| formula | space group | case | theory | remark | shortest Zn-Te bond length at the Zn core [angstrom] | d_max(Zn–Te) at the Zn core [angstrom] | Zn–Zn bond distance in the Zn core [angstrom] |
|---|---|---|---|---|---|---|---|
| ZnTe (zinc telluride) | F-43m, No. 216 | undissociated 60° dislocation, Burgers vector 1/2⟨110⟩, line along ⟨110⟩, glide plane (111), core structure: glide set, with a 5/7 ring and a single period, dipole array with cores 21 Å apart | DFT (r2SCAN) | not checked against measurements; the cell has little or no gap, so it may not be converged | 2.58 | 2.91 | 2.33 |